Task: estimate the rev-vdW-DF2 result for Al(CH3CH(CH2)CH3) adsorbed on Al/Sc-terminated Al3Sc(111) precovered with 13.8 Al per nm² (supercell area of 1.16 nm²).
Answer: shortest bond from adsorbate Al to surface Al 2.59 Å, Al-C bond length within the adsorbate 1.99 Å and longest C-C bond length within the adsorbate 1.54 Å

Task: estimate the rev-vdW-DF2 result for Al(C2H5)I2 adsorbed on θ-CuAl2(001) with Al termination.
Answer: shortest bond from adsorbate Al to surface Al 2.57 Å, shortest bond from adsorbate I to surface Al 2.81 Å, Al-C bond length within the adsorbate 1.98 Å, C-C bond length within the adsorbate 1.54 Å and longest Al-I bond length within the adsorbate 2.75 Å

Q: What does rev-vdW-DF2 give for AlHI2/γ-TiAl(110) (Al-terminated)?
A: The shortest bond from adsorbate Al to surface Al is 2.60 Å, the shortest bond from adsorbate Al to surface Ti is 2.68 Å, the shortest bond from adsorbate H to surface Al is 1.76 Å, the shortest bond from adsorbate I to surface Al is 2.90 Å, the Al-H bond length within the adsorbate is 1.78 Å and the longest Al-I bond length within the adsorbate is 2.71 Å.

Q: What does r2SCAN+rVV10 give for AlCl3 adsorbed on bare RuAl(110) (coverage 1.00 per nm², intact) (remark: at best metastable, as a reacted form is lower in r2SCAN+rVV10)?
A: The shortest bond from adsorbate Al to surface Al is 2.67 Å, the shortest bond from adsorbate Cl to surface Ru is 2.60 Å, the shortest bond from adsorbate Al to surface Ru is 2.60 Å and the largest change in Al-Cl bond length on adsorption is 0.119 Å.